BAs:Be (N_Be = 10^18.76 cm⁻³, T_growth = 900 °C, anion share = 0.5) | HSE06 (33% exact exchange in cubic BN) defect energies in mass action | log10 of the holes per cm³ 18.76 | log10 of the solubility per cm³ 19.02 | supersaturation -0.124 eV
4H polytype of SiC containing 10^20.7 Al dopant atoms/cm³ after growth at 2200 °C with anion share 1 | Our DFT code (r2SCAN) | log10 of the holes per cm³ 20.70 | acceptor level 0.160 eV | log10 of the solubility per cm³ 20.65 | supersaturation 0.0489 eV
GaAs:Be (N_Be = 10^18.02 cm⁻³, T_growth = 800 °C, anion share = 0.15) | HSE (33% exact exchange) defect energies in mass action | log10 of the holes per cm³ 17.98 | log10 of the solubility per cm³ 19.14 | supersaturation -0.480 eV
CuI:Li (N_Li = 10^15 cm⁻³, T_growth = 150 °C, anion share = 0.85) | VASP (PBEsol with hybrid band edges) | log10 of the holes per cm³ 18.58 | acceptor level 0.150 eV | log10 of the compensating charge per cm³ 15.43 | supersaturation -0.507 eV
ZnTe:P (N_P = 10^19.22 cm⁻³, T_growth = 1000 °C, anion share = 0.3) | VASP (PBEsol with hybrid band edges) | log10 of the holes per cm³ 19.21 | log10 of the compensating charge per cm³ 17.64 | supersaturation -0.0483 eV
crystal of Cu2O with nitrogen doping of 10^18 per cm³, thermally annealed at 400 °C following 1100 °C growth at anion share 0.2 under hydrogen at 10^−2 bar | VASP (PBEsol) (remark: hydrogen from H2 or its compound with the anion, whichever gives it the lower chemical potential) | log10 of the holes per cm³ 20.68 | acceptor level 0.145 eV | supersaturation 0.224 eV
GaP:Be (N_Be = 10^19 cm⁻³, T_growth = 1000 °C, anion share = 0.5) | VASP (PBEsol with hybrid band edges) | log10 of the holes per cm³ 18.99 | acceptor level 0.0392 eV | log10 of the compensating charge per cm³ 17.23 | supersaturation -0.279 eV
GaAs with 5% AlAs, doped with 10^16.8 cm⁻³ Mg, grown at 550 °C with anion share 0.65 and 10^−0.5 bar of hydrogen, annealed at 550 °C | VASP (PBEsol with hybrid band edges) | log10 of the holes per cm³ 16.79 | log10 of the compensating charge per cm³ 12.69 | log10 of the solubility per cm³ 17.70 | supersaturation -0.293 eV
CuI grown at 350 °C with anion share 0.66, incorporating 20% CuBr and 10^16.5 sulfur atoms per cm³ | HSE (33% exact exchange) defect energies in mass action | log10 of the holes per cm³ 19.42 | log10 of the compensating charge per cm³ 14.49 | log10 of the solubility per cm³ 18.76 | supersaturation -0.281 eV
SnS, doped with 10^18.46 cm⁻³ Na, grown at 340 °C with anion share 1 | HSE (33% exact exchange) defect energies in mass action | log10 of the holes per cm³ 18.57 | supersaturation -0.173 eV
germanium containing 10^19.25 gallium atoms per cm³ and grown at 800 °C | Our DFT code (r2SCAN) | log10 of the holes per cm³ 19.25 | acceptor level 0.00847 eV
4H-SiC:Al,Ge ([Al] = 10^18 cm⁻³, [Ge] = 10^19 cm⁻³, growth temperature 1500 °C, anion share 1) | Our DFT code (r2SCAN) | log10 of the holes per cm³ 17.45 | acceptor level 0.160 eV | supersaturation -0.494 eV
Ge with 43% Si, doped with 10^19.62 cm⁻³ Ga, grown at 500 °C | HSE (25% exact exchange in Si, 33% in Ge) defect energies with mass action | log10 of the holes per cm³ 19.62 | supersaturation 0.000303 eV
WS2:Nb (N_Nb = 10^20.5 cm⁻³, T_growth = 1100 °C, anion share = 0.8) | VASP (PBEsol) | log10 of the holes per cm³ 20.50 | log10 of the solubility per cm³ 20.93 | supersaturation -0.327 eV
GaSb:Zn (N_Zn = 10^19.6 cm⁻³, T_growth = 700 °C, anion share = 0.05) | VASP (PBEsol) | log10 of the holes per cm³ 19.95 | log10 of the compensating charge per cm³ 15.89 | log10 of the solubility per cm³ 20.57 | supersaturation -0.457 eV
AlSb grown at 900 °C with anion share 0.75, incorporating 10% AlAs and 10^20.1 mercury atoms per cm³ | VASP (PBEsol) | log10 of the holes per cm³ 20.10 | supersaturation 0.133 eV